Computed values

GePt3 in I4/mcm, #140, (101) slab, slab: large / RPBE / adsorption energy of H by RPBE -0.43 eV / adsorption energy of O by RPBE 1.46 eV / adsorption energy of H less that of O by RPBE -1.90 eV
Bi2S2Te in Pnma, #62, (100) slab / RPBE / adsorption energy of H by RPBE 1.04 eV
3C-metallic silver, (111) slab, slab: large / RPBE / adsorption energy of H by RPBE 0.313 eV / adsorption energy of CO by RPBE 0.07 eV / adsorption energy of H less that of CO by RPBE 0.25 eV
Pt2AuIn4 in R-3m, (10-11) surface / RPBE / adsorption energy of H by RPBE 0.05 eV
Mo3MnB4 in Pm, (012) surface / RPBE / adsorption energy of H by RPBE -0.486 eV / adsorption energy of CO by RPBE -1.32 eV / adsorption energy of H less that of CO by RPBE 0.84 eV
antifluorite dimagnesium silicide, (111) slab / RPBE / adsorption energy of H by RPBE 0.93 eV
As3Fe2Ti4 in Amm2, #38, (131) slab / RPBE / adsorption energy of H by RPBE -0.91 eV
CuPdPt6 in Fm-3m, #225, (111) slab / RPBE / adsorption energy of H by RPBE -0.43 eV / adsorption energy of O by RPBE 1.31 eV / adsorption energy of H less that of O by RPBE -1.74 eV
K2Pd3P2 in P21/c, (011) surface / RPBE (remark: relaxed again to an a axis 15% longer than its try's) / adsorption energy of H by RPBE -0.27 eV
TbNiGe in Pnma, (101) surface / RPBE / adsorption energy of H by RPBE -0.671 eV / adsorption energy of CO by RPBE -1.67 eV / adsorption energy of H less that of CO by RPBE 1.00 eV
Ga2La2Pd3 in Cmcm, #63, (112) slab / RPBE / adsorption energy of H by RPBE -0.248 eV / adsorption energy of CO by RPBE -0.84 eV / adsorption energy of H less that of CO by RPBE 0.59 eV
Hf5RbTe8 in C2/m, #12, (20-1) slab / RPBE / adsorption energy of H by RPBE 0.09 eV
TiW7 in P4/mmm / RPBE / adsorption energy of H by RPBE -0.81 eV / adsorption energy of OH by RPBE -1.328 eV / adsorption energy of H less that of OH by RPBE 0.52 eV
CuGaPPd4 in P4/mmm, #123, (001) slab / RPBE / adsorption energy of H by RPBE -0.27 eV
Au4MgPd in C2/m, #12 / RPBE / adsorption energy of H by RPBE 0.096 eV / adsorption energy of CO by RPBE -0.71 eV / adsorption energy of H less that of CO by RPBE 0.81 eV
FePr2RuSi2 in P-4m2, #115, (001) slab / RPBE / adsorption energy of H by RPBE -0.143 eV / adsorption energy of CO by RPBE -1.09 eV / adsorption energy of H less that of CO by RPBE 0.95 eV
Co4Ga9Ti11 in Cmmm, #65, (010) slab / RPBE / adsorption energy of H by RPBE -0.62 eV / adsorption energy of OH by RPBE -1.741 eV / adsorption energy of H less that of OH by RPBE 1.13 eV
Zr3Al in Pm-3m / RPBE / adsorption energy of H by RPBE -0.90 eV / adsorption energy of OH by RPBE -1.94 eV / adsorption energy of H less that of OH by RPBE 1.03 eV
Li2Sn2S3 in C2/m, (001) surface / RPBE / adsorption energy of H by RPBE 1.11 eV
BDy5S4 in I4/m, #87, (001) slab / RPBE / adsorption energy of H by RPBE -0.58 eV
zinc-blende Sn0.5Ge0.5, (100) slab / RPBE / adsorption energy of H by RPBE -0.19 eV
CuGa2Te4 in I-4, (001) surface / RPBE (remark: relaxed again to a volume 10% larger than its try's) / adsorption energy of H by RPBE 0.36 eV / adsorption energy of OH by RPBE 0.13 eV / adsorption energy of H less that of OH by RPBE 0.23 eV
Ni4Ga3Si in Im-3m, (110) surface / RPBE / adsorption energy of H by RPBE 0.07 eV
CdKPrTe3 in Cmcm, #63, (010) slab / RPBE (remark: relaxed again to a b axis 8% longer than its try's) / adsorption energy of H by RPBE 1.61 eV
Zr5Ru19P12 in P-62m, (10-10) surface / RPBE / adsorption energy of H by RPBE -0.994 eV
BiPd3 in Pmma, #51 / RPBE / adsorption energy of H by RPBE -0.42 eV / adsorption energy of O by RPBE 1.83 eV / adsorption energy of H less that of O by RPBE -2.25 eV
FeB-type hafnium monosilicide in Pnma, #62, (001) slab, slab: large / RPBE / adsorption energy of H by RPBE -0.038 eV
GeOsZr in P-62m, #189, (11-21) slab / RPBE / adsorption energy of H by RPBE -1.05 eV
FeIr7 in Fm-3m, (111) surface / RPBE / adsorption energy of H by RPBE -0.42 eV / adsorption energy of O by RPBE 0.46 eV / adsorption energy of H less that of O by RPBE -0.87 eV
C2TaTi3 in R-3m, #166, (0001) slab / RPBE / adsorption energy of H by RPBE -1.23 eV
FeAl2O4 in Fd-3m, (100) surface / RPBE / adsorption energy of H by RPBE -0.31 eV / adsorption energy of Cl by RPBE -1.92 eV / adsorption energy of H less that of Cl by RPBE 1.61 eV
keithconnite (Pd20Te7) / RPBE / adsorption energy of H by RPBE -0.41 eV / adsorption energy of CO by RPBE -1.381 eV / adsorption energy of H less that of CO by RPBE 0.97 eV